Simulation summary

formula  space group  functional  remark  result
Y2Cu2In  P4/mbm  PBEsol  -  volume 20 Å³/atom
Ce2FeNiN  P4/mmm  MACE-MPA-0 (machine-learned potential)  -  lowest optical phonon at the zone centre (negative if imaginary) -71.62 cm⁻¹
TiCu2Al  P4/mmm  MACE-MPA-0 (machine-learned potential)  -  bulk modulus 134 GPa
HfTa3Cr4  P4/mmm  TPSS  doubtful: it includes the strain energy of another functional's geometry  formation energy 0.1 eV/atom